Ba₂CdF₆ (space group Immm); r²SCAN; DOS effective mass md* of the conduction band 0.60 m_e; conduction-band effective DOS at room temperature 1.2e+19 cm^-3; energy separation to the next conduction band 2.31 eV; mh 8.5 m_e; effective hole mass for density of states calculations 13 m_e; Nv at room temperature 1.2e+21 cm^-3
RbAgZn₂Cl₆ (space group C2/c); r²SCAN+rVV10; DOS effective mass md* of the conduction band 0.45 m_e; conduction-band effective DOS at room temperature 7.5e+18 cm^-3; energy separation to the next conduction band 1.28 eV; mh 11 m_e; effective hole mass for density of states calculations 11 m_e; Nv at room temperature 9.7e+20 cm^-3
Ba₃GaO (space group Pm3̄m); r²SCAN+rVV10; L* (CIELAB colour) 68; redness (a*) 1; colour coordinate b* 3; CIELAB chroma C* 3
ZrNi₂Pt (space group P4/mmm); r²SCAN; reflectance at a wavelength of 450 nm 62 %; reflectance at a wavelength of 550 nm 62 %; reflectance at a wavelength of 633 nm 62 %; reflectance at a wavelength of 650 nm 62 %